compound & symmetry & case & theory & remark & result \\
\hline
single Zn atom on freestanding pristine monolayer MoSe2 in the 1H phase & - & transition state for permeation through the layer & r²SCAN+rVV10 & - & distortion energy of the sheet 5.25 eV \\
wurtzite Al0.75Sc0.25N with Si on 6.25% of the cation sites and compensating vacancies on 2.08% of the cation sites & - & (0001) film at +1% biaxial strain, one quasi-random Al32Sc12Si3N48 cell, single domain & LDA & the same calculation in r2SCAN+rVV10 missed its lab check & d33,f (clamped film, out-of-plane) 14.35 pm/V \\
α-Al2O3 & R-3c & Se on O's site, net spin 1 μB at charge +3 and 0 μB at charge +2, in a metastable form at charge +3 and +2 & HISS + one-dimensional multiphonon theory with HSE06 coupling & one charge is never the lowest (negative U); one vibration describes it poorly; the repulsion is overstated; depends on where the coupling is taken; such values missed their lab check badly, and real capture can be far faster & σp(T = 300 K) for direct multiphonon capture of a hole at a defect of charge +2 7.1e-22 cm² \\
GaN & P6_3mc, No. 186 & periodically ordered alloy containing 1 Al_Ga per 4 Ga lattice sites, wurtzite phase, neutral Ga3AlN4 cell with P3m1 symmetry, Al ordered in complete (0001) layers, under uniaxial tensile stress along [0001] & PBEsol & not checked against measurements; earlier instabilities weren't tested & ideal tensile strength (first maximum of the true stress) 35.3 GPa; nominal tensile strain at the stress maximum 14.3 %; relative change in ideal tensile strength (ITS) compared with the undoped material 5.0 % \\
gas-phase dissociative electron attachment e⁻ + GeMeBr → GeBr⁻ + CH3 & - & - & ωB97M-V//ωB97X-D3(BJ) & not checked against measurements & thermochemical threshold at 0 K 1.36 eV \\
zinc-blende BP & F-43m & interstitial Si, neutral & HSE06 & from a small supercell, whose images affect the defect strongly & d(Si–P) for the 2nd closest P atom 2.33 angstrom; Si–P stretching force constant for the 2nd nearest P atom 7.1 eV/Å²; Si–P distance (3rd to 4th nearest P atoms) 2.46 angstrom; k_stretch(Si–P) for the 3rd–4th nearest P 3.0 eV/Å² \\
amorphous oxide of In and Zn in the atomic ratio 1:5 & - & Zn atom (bonded to 4 O; 2.70 Å from the defect) at interstitial H (charge +1; as a hydroxyl; nearest metals Zn at 2.5 Å, Zn at 2.5 Å, Zn at 2.6 Å, Zn at 2.7 Å and Zn at 2.8 Å) & LAK on r²SCAN geometries & such values missed their lab check; a learned potential made the glass; includes a lasting rearrangement of the glass & zinc-67 quadrupolar coupling C_Q 32.0 MHz \\
N2TaTi & I4_1/amd, No. 141 & cobalt substituting for nitrogen (Co_N), alloy with an ordered atomic arrangement & optB86b-vdW on r²SCAN geometries & not checked against measurements & Co impurity formation energy, referenced to bulk Co and N2 4.66 eV \\
a single Ag adatom on Mo(110) & - & unreacted with the surface & r²SCAN+rVV10 & this method missed its lab check & atomic binding energy to the surface, referenced to the atom in vacuum (positive if bound) 3.07 eV \\
AlIr & Pm-3m, No. 221 & freestanding 3.14-nm-thick (100)-oriented thin film, 21 atomic layers, symmetric Al termination & r²SCAN & magnetic here, unlike the bulk, perhaps spuriously & largest atomic moment, m_max 0.20 μB; lowest signed atom-resolved magnetic moment (positive along the largest moment) 0.00 μB; summed site magnetic moments Σm_i per 21-atom cell 0.86 μB \\
NO(ads) on clean Ru(0001) & - & molecularly adsorbed at 0.99 per nm² & vdW-DF2 & - & shortest N-Ru bond length between adsorbate and surface 2.09 angstrom \\
the gas-phase dissociation tmeda → (CH3)2NCH2CH2 + NMe2 & - & parent molecule: tetramethylethylenediamine & r²SCAN-D4//ωB97X-D3(BJ) & not checked against measurements & dissociation energy at 0 K 2.85 eV \\